DFT results

[GFN1-xTB (tight binding)] WMoS2Se2 (No. 156), (0001) in-plane biaxial strain of -2.4%: lowest q = 0 optical phonon frequency ν_opt (minus sign if imaginary) = 23.82 cm-1
[GGA-PBE] In2BSb3 (No. 119): density of states N(E) averaged over approximately EF ± 0.2 eV = 0.135 states/eV per atom
[B3PW91] GaAs (F-43m), on the lattice of GaP: calculated min. direct gap = 2.246 eV; vs measured: unstrained GaAs (F-43m): band gap = 1.42 eV (300 K)
[PET-OMat-S (machine-learned potential)] AuCu2In3 (P-3m1): elastic tensor component C44 = 21.65 GPa, Poisson's ratio (Voigt–Reuss–Hill average) = 0.425
[PET-OMat-S (machine-learned potential)] InAl2As3 (No. 36): cell volume per atom = 25.3 Å³ per atom
[HSE06@PBE] AgInClBr (No. 38), -1.5% uniaxial deformation along [100], cell otherwise fixed: calculated min. direct gap = 2.649 eV
[r²SCAN] ordered W0.5Mo0.5C (No. 25), strained +2.25% in shear between [100] and [010]: calculated bandgap = 0.00 eV; vs measured: unstrained W0.5Mo0.5C (hexagonal, P-6m2): band gap = 0 eV (a metal, no gap)
[GGA-PBEsol] MgCdZn2S4 (P3m1), -3% uniaxial strain along [0001], other dimensions held: hole effective mass (harmonic mean over directions) = 0.479 m_0, strain energy = 6.824 meV per atom, applied uniaxial stress (σ > 0 for tension) = -3.637 GPa